crystal, space group, functional, result
Na3YNp2S6, C2/m, r²SCAN, effective density of states in the valence band at 300 K 6.5e+19 cm⁻³; splitting between the top valence band and the next same-spin band 0.00 eV; depth of the opposite-spin valence-band top below the VBM 2.15 eV
Sn3InIr4La2, #115, r²SCAN, Sn-5p N(E_F) per eV per Sn atom 0.44
Zn3Cu4Ti, #123, r²SCAN, Cu–Zn nearest-neighbor distance 2.54 Å; Ti–Cu nearest-neighbor distance 2.57 Å
Ca3SiH2, #63, r²SCAN, electron effective mass for density of states calculations 0.43 m_0; N_c at 300 K 7.1e+18 cm⁻³; energy offset of the second conduction band from the first 0.60 eV; valence-band hole effective mass 0.68 m_0; m_h* (DOS) 1.1 m_0; effective density of states in the valence band at 300 K 3e+19 cm⁻³